Relaxed structures from a DFT study of C on B's site next to a vacancy of B in BN (F-43m)

They can include metastable forms, forms that only their symmetry keeps from distorting, and reference structures, such as a clean host or a free molecule. Many lattices were held, and may come from another functional. Learned potentials proposed many of the starting structures, and made any amorphous part.

A supercell with the defect (106 B, 1 C and 108 N atoms, net moment 2 μB), relaxed in HSE06:
215
Lattice="0 10.8294 0 -10.8294 0 0 0 0 10.8294" pbc="T T T"
B -7.217 3.611 -0.001
B -3.608 3.607 -0.001
B -9.026 5.41 -0.001
B -5.417 5.417 0.002
B -7.226 7.223 0.015
B -3.612 7.219 0.001
B -1.807 9.019 0.005
B -10.801 10.791 0.001
N -9.925 0.897 0.901
N -6.322 0.895 0.904
N -2.706 0.899 0.901
N -8.12 2.714 0.907
N -4.512 2.705 0.902
N -0.9 2.704 0.9
N -9.927 4.512 0.902
N -6.316 4.514 0.903
N -2.706 4.511 0.902
N -8.122 6.315 0.905
N -4.514 6.317 0.903
N -0.899 6.318 0.905
N -9.899 8.124 0.9
N -6.322 8.122 0.902
N -2.712 8.118 0.906
N -8.167 9.893 0.866
N -4.515 9.925 0.901
N -0.917 9.922 0.922
B -9.044 0.002 1.8
B -7.222 1.804 1.8
B -3.609 1.802 1.802
B 0.001 1.801 1.801
B -9.025 3.609 1.805
B -5.414 3.608 1.804
B -1.804 3.607 1.803
B -7.216 5.411 1.808
B -3.609 5.413 1.805
B 0 5.412 1.804
B -9.014 7.21 1.814
B -5.413 7.217 1.807
B -1.807 7.219 1.806
B -7.226 9.009 1.801
B -3.612 9.023 1.806
B -0.01 9.034 1.812
B -5.417 10.826 1.801
B -1.809 10.825 1.809
N -8.124 0.893 2.697
N -4.514 0.9 2.704
N -0.903 0.902 2.708
N -9.927 2.706 2.705
N -6.317 2.706 2.705
N -2.707 2.706 2.705
N -8.121 4.513 2.707
N -4.512 4.511 2.707
N -0.902 4.512 2.706
N -9.926 6.319 2.705
N -6.316 6.316 2.708
N -2.707 6.317 2.708
N -8.122 8.119 2.709
N -4.514 8.121 2.707
N -0.899 8.119 2.706
N -9.93 9.926 2.708
N -6.329 9.924 2.696
N -2.712 9.925 2.711
B -0.003 0.003 3.613
B -9.027 1.803 3.606
B -5.415 1.804 3.607
B -1.805 1.805 3.609
B -7.219 3.609 3.608
B -3.609 3.609 3.609
B 0 3.61 3.608
B -9.023 5.415 3.609
B -5.413 5.413 3.611
B -1.805 5.414 3.61
B -7.216 7.217 3.613
B -3.609 7.219 3.611
B 0 7.22 3.612
B -9.026 9.025 3.614
B -5.417 9.022 3.607
B -1.806 9.026 3.612
B -7.223 10.828 3.606
B -3.611 10.828 3.609
N -9.927 0.903 4.511
N -6.317 0.902 4.506
N -2.709 0.902 4.51
N -8.121 2.708 4.507
N -4.512 2.707 4.51
N -0.903 2.709 4.509
N -9.927 4.517 4.508
N -6.316 4.513 4.511
N -2.707 4.513 4.511
N -8.121 6.317 4.511
N -4.512 6.317 4.513
N -0.902 6.318 4.512
N -9.927 8.122 4.512
N -6.316 8.121 4.51
N -2.706 8.122 4.513
N -8.122 9.927 4.51
N -4.512 9.926 4.508
N -0.903 9.927 4.513
B -9.023 0.003 5.418
B -5.41 0.001 5.409
B -1.805 0 5.416
B -7.219 1.805 5.412
B -3.609 1.805 5.414
B 0 1.808 5.413
B -9.024 3.615 5.409
B -5.414 3.61 5.414
B -1.805 3.61 5.414
B -7.219 5.416 5.415
B -3.609 5.415 5.416
B 0 5.416 5.415
B -9.025 7.22 5.415
B -5.414 7.22 5.416
B -1.804 7.221 5.418
B -10.827 9.028 5.419
B -7.217 9.025 5.413
B -3.608 9.025 5.417
N -8.119 0.907 6.31
N -4.509 0.903 6.315
N -0.907 0.905 6.311
N -9.927 2.722 6.302
N -6.316 2.71 6.315
N -2.707 2.709 6.315
N -8.121 4.518 6.316
N -4.512 4.514 6.317
N -0.903 4.515 6.315
N -9.927 6.319 6.318
N -6.317 6.319 6.318
N -2.707 6.319 6.318
N -8.12 8.118 6.31
N -4.512 8.122 6.319
N -0.9 8.124 6.32
N -9.924 9.929 6.317
N -6.305 9.928 6.304
N -2.703 9.927 6.321
B -7.221 0.008 7.217
B -3.606 0.001 7.221
B -9.019 1.807 7.217
B -5.413 1.806 7.218
B -1.803 1.805 7.219
B -7.219 3.612 7.219
B -3.609 3.611 7.219
B 0 3.611 7.216
B -9.027 5.418 7.221
B -5.415 5.417 7.22
B -1.805 5.416 7.22
B -7.222 7.224 7.22
B -3.608 7.222 7.222
B 0.001 7.224 7.224
B -9.027 9.04 7.228
B -5.415 9.029 7.219
B -1.793 9.027 7.231
B -10.811 10.828 7.233
N -9.983 0.988 8.036
N -8.043 9.874 8.037
N -6.313 0.907 8.117
N -2.702 0.901 8.123
N -8.119 2.714 8.117
N -4.509 2.709 8.121
N -0.907 2.713 8.12
N -9.927 4.514 8.121
N -6.317 4.518 8.123
N -2.709 4.514 8.122
N -8.124 6.327 8.131
N -4.514 6.32 8.124
N -0.903 6.316 8.122
N -9.925 8.123 8.127
N -6.322 8.12 8.13
N -2.706 8.123 8.125
N -4.512 9.928 8.122
N -0.882 9.927 8.141
B -5.415 0.006 9.018
B -10.811 1.791 9.026
B -7.221 1.808 9.016
B -3.606 1.804 9.023
B -9.023 3.606 9.022
B -5.41 3.615 9.023
B -1.805 3.609 9.024
B -7.222 5.418 9.026
B -3.611 5.415 9.026
B -0.003 5.411 9.021
B -9.044 7.224 9.022
B -5.417 7.224 9.027
B -1.809 7.215 9.028
B -3.607 9.027 9.025
B -7.236 9.061 9.023
B -1.79 10.826 9.028
B -10.801 9.024 9.062
N -4.512 0.902 9.926
N -0.882 0.884 9.927
N -9.924 2.707 9.925
N -6.305 2.72 9.926
N -2.703 2.703 9.927
N -8.122 4.514 9.927
N -4.512 4.516 9.927
N -0.903 4.511 9.927
N -9.93 6.316 9.927
N -6.329 6.329 9.93
N -2.712 6.313 9.929
N -4.514 8.123 9.928
N -0.917 8.102 9.931
N -6.322 9.931 9.923
N -2.705 9.925 9.929
N -8.044 0.987 9.98
N -8.167 8.159 9.96
N -9.95 9.812 10.041
B -7.236 0.001 10.793
B -9.027 1.796 10.814
B -5.415 1.805 10.825
B -1.793 1.793 10.826
B -10.827 3.605 10.826
B -1.806 5.413 10.828
B -0.01 7.213 10.819
C -9.073 9.036 10.817
B -5.416 9.028 10.826
B -3.607 10.828 10.827
